DFT results

compound; symmetry; case; functional; remark; result
acetylacetonate (acac) overlayer on the Al-terminated Ni2Al3(10-11) surface; -; 1.93 nm² cell, acac: acetylacetonate; RPBE//rev-vdW-DF2; not checked against measurements; average formation energy per adsorbate at a coverage of 3.6 nm⁻², relative to gas-phase CH4, H2O and H2 5.21 eV
the reaction Zr(CH3O)(MeCp)(CH3)* → Zr(CH3O)(CH3)* + (MeCp)* on Si-terminated ZrSi2(021) (axes c < a < b); -; -; harmonic transition-state theory on rev-vdW-DF2; this method missed its lab check on barriers; "log10 k_fwd (s⁻¹) at 200 °C -5.6; log10 k_fwd (s⁻¹) at 300 °C -1.8; log10 k_fwd (s⁻¹) at 400 °C 0.9; 300 °C reverse rate constant per site at unit coverages, log10(k/s⁻¹) 3.2"
amorphous-phase TiSi2O6; -; one HCl molecule; PBE0-D3(BJ) on r2SCAN+rVV10 geometries; "not checked against measurements; a learned potential made the glass; for the intact gas, which may also react with the glass; in some cells counted from a lower form of the glass"; energy of solution at the energetically preferred site (w.r.t. the free gas, negative means bound, median of 5 model cells) -0.41 eV
Si(100)-(2×1), with one Cl on each dimer atom; -; "C atom (in C13H17HfO; bonded to 3 H and C; one of 2 alike) of reacted Hf(MeCp)2Me(OMe) (split into C13H17ClHfO (with Cl from the slab, with no bond to the surface) and CH3 (on Si)), coverage 0.42 per nm²"; r2SCAN ΔSCF on r2SCAN+rVV10 geometries; "not checked against measurements; other products may be lower"; "core-level C 1s binding-energy shift (relative to C bonded to 3 H and C in gaseous Hf(MeCp)2Me(OMe)) -0.60 eV; initial-state part of the C 1s shift (relative to C bonded to 3 H and C in gaseous Hf(MeCp)2Me(OMe)) 0.14 eV; final-state (screening) part of the C 1s shift (relative to C bonded to 3 H and C in gaseous Hf(MeCp)2Me(OMe)) -0.74 eV"
the gas-phase ligand exchange Mo(CH2CHCH2)Cp(CO)2 + BCl3 → MoCpCl(CO)2 + BCl2CH2CHCH2; -; -; ωB97M-V//ωB97X-D3(BJ); not checked against measurements; H(TS) − ΣH(isolated starting reactants) at 298 K for step 1 of 2 on the singlet path 43.6 kJ/mol
the reaction W(CH3)2(CH)* → W(CH3)(CH)* + CH3* on W(110); -; -; r2SCAN+rVV10//rev-vdW-DF2; "the same calculation in rev-vdW-DF2 missed its lab check; an earlier saddle may be higher"; Ea from the adsorbed reactant 0.56 eV
(01-12) InF3 surface; -; ligand transfer F* + SiCl2(CH3)2 → Cl* + SiFCl(CH3)2, which hands Cl to a top In atom (originally bonded to 6 F), surface area of 1.17 nm² per cell; RPBE//r2SCAN+rVV10; "r2SCAN+rVV10 missed its lab check on barriers; a more strongly bound state lies off this path"; overall barrier including desorption (largest rise from any state to a later one) 0.62 eV
monoclinic hafnium(IV) oxide; P21/c; W interstitial defect, total magnetic moment 0 μB for q = +2 and 1 μB for q = +1; DFT-r2SCAN; "other motions may carry the capture; the carrier changes its orbital on the way; the host also self-traps holes; such barriers missed their lab check, and real ones can be far lower"; nonradiative hole capture barrier in the Marcus approximation, charge state +1 before capture 0.66 eV
OH on the bare (001) surface of anatase TiO2; -; not dissociated, surface concentration 0.78E14 cm-2; ωB97M-V//r2SCAN+rVV10; "not checked against measurements; the real surface's reconstruction is left out; the surface is metastable, as it has a lower form; a bond of the surface opens"; binding energy to the surface (negative if bound) -2.22 eV
SiHI2* on Ni/Si-terminated NiSi(111) precovered with 1.7 CH2CHCH2/nm²; -; in-plane cell area 1.16 nm²; RPBE//rev-vdW-DF2; "the same calculation in rev-vdW-DF2 missed its lab check on clean surfaces; an adsorbed state may be short-lived"; "ΔEf (vs. HI(g), SiH4(g), H2(g)) -1.52 eV; change in adsorption energy relative to the clean surface (positive = weaker binding) 0.15 eV"
single Ti atom adsorbed at the B step edge (triangular microfacet) of Os(0001); -; -; transition-state theory on PBEsol with r2SCAN+rVV10's prefactor; the same calculation in r2SCAN+rVV10 missed its lab check on barriers; "single-path hop rate of a step-attached adatom along the step foot at 25 °C 4.3e+06 s⁻¹; single-path hop rate of a step-attached adatom along the step foot at 100 °C 6.2e+07 s⁻¹; single-path hop rate of a step-attached adatom along the step foot at 250 °C 1.3e+09 s⁻¹; single-path hop rate of a step-attached adatom along the step foot at 400 °C 7.2e+09 s⁻¹"
near-interface oxygen vacancy in a-La2O3/a-HfO2; -; 5.4 Å from interface 1 in a-HfO2, coordinated by 3 Hf; DFT-HSE06; one site in one model; "total spin moment in charge state +1 1 μB; smallest Hf-Hf interatomic distance across the vacant site (charge state +1) 3.39 Å; largest atomic Hirshfeld spin population, on Hf, charge state +1 0.33 μB"
baddeleyite (zirconium(IV) oxide); -; W-on-Zr substitution, charge 0, spin 1, about C1 symmetry, nucleus: O with 1 W at 2.15 Å and 3 Zr at 2.16 to 2.27 Å, 2.15 Å from the atom with the most spin; DFT-HSE06; -; "¹⁷O A-tensor eigenvalue of smallest magnitude 0.65 MHz; intermediate-magnitude principal value of the ¹⁷O hyperfine tensor -3.45 MHz; ¹⁷O principal hyperfine coupling constant (largest in magnitude) 5.03 MHz; core-polarization contribution to the ¹⁷O isotropic hyperfine coupling constant 1.43 MHz"
5-atom tantalum nucleus on the clean RuAl(110) surface; -; putative global minimum, unreacted with the surface; r2SCAN+rVV10; "this method missed its lab check; the program warned about an electronic state; the slab's magnetism may be an artefact"; "island binding energy per atom with respect to well-separated adatoms (> 0 if bound) 0.03 eV; detachment energy of one atom to an isolated adatom 0.33 eV; energy per atom relative to the bulk metal 0.73 eV; E_bind per atom, free-atom reference (positive = stable) 7.57 eV; energy to split into supported clusters of 3 and 2 atoms 0.94 eV"
second intermediate in the aqueous cleavage of the Si-Sb bond of SiH2(OH)-SbH2 (a cluster model of antimony-doped silicon) by NH2O⁻; -; "3 further explicit waters, etchant at 1 mol/L, associative path; at this point: with the bond broken and a new group on the center"; ωB97M-V/SMD//B3LYP-D4; -; "partial charge on the central Si from IAO population analysis 1.37 e; leaving-antimony IAO charge -0.59 e"
SiMe4 adsorbed on bare In0.5Ga0.5As(110); -; not dissociated, surface concentration 0.69E14 cm-2; r2SCAN+rVV10; the alloy is an ordered stand-in; "surface deformation energy 0.01 eV; adsorbate contribution to the deformation energy 0.03 eV; interaction energy of the deformed adsorbate and surface -0.55 eV; ΔEc,nl on adsorption (nonlocal dispersion term) -0.30 eV"